1. SrAg2GeS4 (I222): Boltzmann equation in r2SCAN+rVV10 r2SCAN+vdW average phonon linewidth-to-frequency ratio at room temperature 8.4 %
2. Si2Te (Cmcm): Boltzmann equation in r2SCAN+rVV10 r2SCAN+vdW average phonon linewidth-to-frequency ratio at room temperature 0.8 %
3. Sb2TeSe2 (R3m): Boltzmann equation in r2SCAN+rVV10 r2SCAN+vdW average phonon linewidth-to-frequency ratio at room temperature 8.2 %
4. Sb2AsS2 (C2/m): Boltzmann equation in r2SCAN+rVV10 (remark: relaxed again to a volume 9% larger than its try's) r2SCAN+vdW average phonon linewidth-to-frequency ratio at room temperature 11.6 %